Simulation summary

Crystal	Space group	Method	Volume [Å³ per atom]
FeCo5	P-6m2	MEAM (force field)	11.2
rock-salt hafnium monocarbide	-	PET-MAD-S 1.6 (machine-learned potential)	12.5
monoclinic Al2Ga3In3Sb8	Cm, No. 8	LDA	30.2
monoclinic Mg4Ca2As3N	Cm, No. 8	PET-MAD-S 1.6 (machine-learned potential)	21.0